Computed values

When a neutral S vacancy defect in LiAgAl2S4 (I-42m, tetragonal) (supercell of 40 atoms) is calculated with HSE06 hybrid DFT, the mean outward shift of the defect site's first shell of neighbours is -0.381 Å and the largest shift of a host atom is 1.441 Å.
We ran HSE06 hybrid DFT on a neutral O vacancy defect (site 1 of 4) in ZrVO4 (C2/m, monoclinic) (supercell of 36 atoms) and found that its mean outward shift of the defect site's first shell of neighbours is 0.217 Å and its largest shift of a host atom is 0.371 Å.
When a neutral N vacancy defect (site 3 of 4) in Al6N4PSb (Cm, monoclinic) (supercell of 24 atoms) is calculated with r2SCAN meta-GGA, the mean outward shift of the defect site's first shell of neighbours is 0.093 Å and the largest shift of a host atom is 0.384 Å.
We ran r2SCAN meta-GGA on neutral antisite In on the Au sublattice (5-fold site) in Ca2Au3InAl4 (P-4m2, tetragonal) (supercell of 30 atoms) and found that its mean outward shift of the defect site's first shell of neighbours is 0.116 Å and its largest shift of a host atom is 0.274 Å.
We ran r2SCAN meta-GGA on a neutral Pt vacancy defect (site 1 of 3) in Ca2Pt4ZnSi3 (P-4m2, tetragonal) (supercell of 40 atoms) and found that its mean outward shift of the defect site's first shell of neighbours is -0.043 Å and its largest shift of a host atom is 0.096 Å.
We ran r2SCAN meta-GGA on a neutral Y vacancy defect (5-fold site) in Y8GeSe3S3 (R-3m, rhombohedral) (supercell of 30 atoms) and found that its mean outward shift of the defect site's first shell of neighbours is -0.009 Å and its largest shift of a host atom is 0.054 Å.
We ran r2SCAN meta-GGA on a neutral Ti vacancy defect (site 3 of 3) in MgTi5 (P-6m2, hexagonal) (supercell of 24 atoms) (remark: doubtful: the cell, or its vacuum, may be too small for this result) and found that its mean outward shift of the defect site's first shell of neighbours is -0.001 Å.
We ran HSE06 hybrid DFT on a neutral Cd vacancy defect (site 3 of 5) in Cd5ZnSTe5 (Pmm2, orthorhombic) (supercell of 24 atoms) and found that its mean outward shift of the defect site's first shell of neighbours is -0.357 Å and its largest shift of a host atom is 1.087 Å.
When a neutral W vacancy defect (next to 1 Ge and 9 Si) in W3GeSi5 (Fmm2, orthorhombic) (supercell of 27 atoms) is calculated with r2SCAN meta-GGA, the mean outward shift of the defect site's first shell of neighbours is -0.024 Å and the largest shift of a host atom is 0.108 Å.
We ran r2SCAN meta-GGA on a neutral P vacancy defect in Ca5P3H (P63/mcm, hexagonal) (supercell of 36 atoms) and found that its mean outward shift of the defect site's first shell of neighbours is 0.039 Å and its largest shift of a host atom is 0.138 Å.
When a neutral O vacancy defect (3-fold site) in FeB2O4 (C2/c, monoclinic) (supercell of 28 atoms) is calculated with HSE06 hybrid DFT (remark: not the ground state), the mean outward shift of the defect site's first shell of neighbours is -0.177 Å and the largest shift of a host atom is 0.239 Å.
We ran r2SCAN meta-GGA on a neutral O vacancy defect in Ba2WInO6 (Fm-3m, cubic) (supercell of 30 atoms) and found that its mean outward shift of the defect site's first shell of neighbours is -0.149 Å and its largest shift of a host atom is 0.352 Å.
We ran r2SCAN meta-GGA on a neutral Zr-on-S antisite in Zr5S2 (P-1) (28-atom cell) and found that its mean outward shift of the defect site's first shell of neighbours is 0.124 Å and its largest shift of a host atom is 0.383 Å.
We ran r2SCAN meta-GGA on a neutral Mo vacancy (site 3 of 4) in NbMo15 (Pm-3m) (32-atom cell) and found that its mean outward shift of the defect site's first shell of neighbours is -0.006 Å and its largest shift of a host atom is 0.038 Å.
We ran r2SCAN meta-GGA on a neutral Ag-on-Pd antisite (6-fold site) in PdAgO2 (C2/m) (24-atom cell) and found that its mean outward shift of the defect site's first shell of neighbours is 0.082 Å and its largest shift of a host atom is 0.152 Å.
When a neutral Ca vacancy defect in Ca2Zn7Al (P-4m2, tetragonal) (supercell of 30 atoms) is calculated with r2SCAN meta-GGA, the mean outward shift of the defect site's first shell of neighbours is -0.006 Å and the largest shift of a host atom is 0.071 Å.
When a neutral Ba vacancy (site 2 of 2) in Ba2CN2BrI (Cm) (28-atom cell) is calculated with DFT (PBEsol), the mean outward shift of the defect site's first shell of neighbours is 0.616 Å and the largest shift of a host atom is 0.946 Å.
We ran r2SCAN meta-GGA on neutral antisite Ir on the Ga sublattice (13-fold site) in SrIrRh2Ga4 (R-3m, rhombohedral) (supercell of 32 atoms) and found that its mean outward shift of the defect site's first shell of neighbours is -0.015 Å and its largest shift of a host atom is 0.226 Å.
We ran r2SCAN meta-GGA on a neutral Ca vacancy defect (next to 5 Ag, 6 Ca and 3 Rh) in Ca4RhAg3 (R-3m, rhombohedral) (supercell of 32 atoms) and found that its mean outward shift of the defect site's first shell of neighbours is -0.332 Å and its largest shift of a host atom is 3.138 Å.
When a neutral Rh vacancy defect in Ca2IrRh3 (R-3m, rhombohedral) (supercell of 24 atoms) is calculated with r2SCAN meta-GGA, the mean outward shift of the defect site's first shell of neighbours is 0.040 Å and the largest shift of a host atom is 0.082 Å.
We ran DFT (PBEsol) on neutral antisite Si on the Cu sublattice in ErCuSi (P63/mmc, hexagonal) (supercell of 24 atoms) and found that its mean outward shift of the defect site's first shell of neighbours is 0.029 Å and its largest shift of a host atom is 0.029 Å.
We ran r2SCAN meta-GGA on a neutral Ag vacancy defect (site 2 of 3) in LaAg6Al6 (C2/m, monoclinic) (supercell of 26 atoms) and found that its mean outward shift of the defect site's first shell of neighbours is -0.024 Å and its largest shift of a host atom is 0.057 Å.
When a neutral S vacancy defect in W2SSeTe2 (P3m1, trigonal) (supercell of 24 atoms) is calculated with r2SCAN+rVV10, the mean outward shift of the defect site's first shell of neighbours is -0.019 Å and the largest shift of a host atom is 0.058 Å.
We ran DFT (PBEsol) on neutral antisite Ni on the Ga sublattice in FeCoNiGa (I-4m2, tetragonal) (supercell of 32 atoms) and found that its mean outward shift of the defect site's first shell of neighbours is -0.033 Å and its largest shift of a host atom is 0.075 Å.